Calculated properties

| Compound | Case | Functional | Remark | C_Q(⁶⁷Zn) [MHz] |
|---|---|---|---|---|
| low-density amorphous InGaZnO$_{4}$ (4.75 g/cm³) | Zn atom (bonded to 4 O; 2.47 Å from the defect) at interstitial H (charge +1; as a hydroxyl; nearest metals Zn at 2.5 Å, Ga at 2.6 Å, Zn at 2.6 Å, In at 2.6 Å and In at 2.8 Å) | HSE06 on r2SCAN geometries | such values missed their lab check; a learned potential made the glass | 26.8 |